Calculated properties

## InGaZnO4 with an amorphous structure, In atom (with a share of the trapped electrons; neighbours O at 2.14, 2.17, 2.19, 2.21 and 2.24 Å; nearest metal Ga at 2.74 Å; 4.63 Å from the defect) at interstitial H (charge -1; as a hydroxyl; nearest metals Ga at 2.5 Å, Ga at 2.7 Å, In at 2.8 Å, Ga at 3.2 Å and Zn at 3.2 Å)
r2SCAN ΔSCF results
remark: not checked against measurements; a learned potential made the glass; it may ionize in a larger cell; metals trap two of the electrons, and in HSE06 such forms are almost never as stable as charge +1; includes a lasting rearrangement of the glass; without the cell's charged background, about 0.2 eV higher per unit of positive charge
In 3d XPS binding energy shift vs. the mean over In atoms in the defect-free film: -0.54 eV